First-principles data

| Crystal | Symmetry | Case | Method | Result |
|---|---|---|---|---|
| Rb2Li2CaZnSe4 | C222 | shear strain of +1.12% between the [010] and [001] directions | r2SCAN | εs 10 |
| Ti3CuZn2 | P4/mmm | - | r2SCAN+rVV10 | density of states N(E) averaged over approximately EF ± 0.2 eV 0.635 states/eV per atom; spin polarization P close to the Fermi level 5.98 %; largest local spin magnetic moment μ_spin 0.791 μ_B |